V_P near the interface of a HfO2 layer on the In-terminated InP(001) surface (interface 1, upper (001) surface of InP, cation-terminated, adjoining HfO2: site 8.0 Å within InP, bonded to 4 In) was studied in HSE (remark: one site in one model; this method missed its lab check), where its isotropic In-115 hyperfine coupling of the atom with the most spin (charge state 0) equals 2791.8 MHz.